Simulation summary

HSE gives RbAlBr$_{6}$ (space group P1, No. 1) an E$_{form}$ of -1.23 eV atom⁻¹. PET-OMat-S (machine-learned potential) predicts that InCdAs$_{2}$ (space group P2/m, No. 10) has an E$_{form}$ of 0.04 eV atom⁻¹. rVV10 predicts that InGeTe (space group R$\bar{3}$m, No. 166) has a Hill shear modulus of 15.68 GPa, a Hill Young's modulus E$_{H}$ of 39.75 GPa, an elastic stiffness constant C$_{11}$ of 59.88 GPa, an elastic stiffness constant C$_{12}$ of 17.77 GPa, an elastic stiffness constant C$_{13}$ of 14.54 GPa and an elastic stiffness constant C$_{33}$ of 45.95 GPa. optPBE-vdW predicts that Ti$_{2}$ZnN (space group C2/m, No. 12) has a density of states within about 0.4 eV of the Fermi energy of 0.624 states/eV per atom. GGA-PBEsol predicts that Ba$_{4}$Mg$_{2}$AgAuSn$_{4}$ (space group Imm2, No. 44) (remark: doubtful: it relaxed to a cell whose proportions differ from the given one's by over 8%) has a bulk modulus B$_{0}$ of 34 GPa. GGA-PBEsol gives La$_{2}$AgCu (space group P4/mmm, No. 123) an atomic volume of 24.5 A^3/atom. PET-OMAD-S (machine-learned potential) gives Nb$_{4}$AlSnC$_{2}$ (space group P$\bar{6}$m2, No. 187) (remark: without LO-TO splitting) a maximum zone-center phonon frequency (no LO-TO splitting) of 630 cm⁻¹. vdW-DF-C09 gives KTlLi$_{4}$Nb$_{2}$S$_{8}$ (space group Pm, No. 6) a reciprocal of the direction-averaged inverse hole effective mass of 1.542 m0. r²SCAN predicts that MnCo$_{2}$Sn$_{3}$ (space group Cmmm, No. 65) (biaxial ε$_{∥}$ = +2%, (100) plane) has a net magnetic moment μ of 0.99 μB per atom. DD-RSH-CAM predicts that InTaO4 (space group Cmmm) (+4.5% biaxial strain in the (001) plane) has a theoretical band-gap energy of 4.68 eV. BEEF-vdW predicts that MgSnO$_{3}$ (space group P2$_{1}$/m, No. 11) (-2.4% uniaxial strain parallel to [010]) has a strain energy of 5.114 meV atom⁻¹ and a uniaxial stress (tension positive) of -4.908 GPa. HSE03 predicts that Ta$_{2}$Nb$_{2}$AsP$_{3}$ (space group Cm, No. 8) has an atomic volume of 16.0 A^3/atom.